Simulation summary

amorphous InGaZnO4 (cooled at 3 K/ps), Ga atom (neighbours O at 1.90, 1.91, 1.95 and 2.04 Å; H at 1.58 Å; nearest metal Ga at 2.81 Å; 1.58 Å from the defect) at interstitial H (charge -1; as H on metal; nearest metals Ga at 1.6 Å, Zn at 2.0 Å, Zn at 2.4 Å, Ga at 3.1 Å and Zn at 3.1 Å)
functional: LAK ΔSCF on r2SCAN geometries
remark: not checked against measurements; a learned potential made the glass; usually not the lowest form at this charge; without the cell's charged background, about 0.2 eV higher per unit of positive charge
Ga 2p core-level binding energy shift relative to the Ga average in the defect-free film: -0.38 eV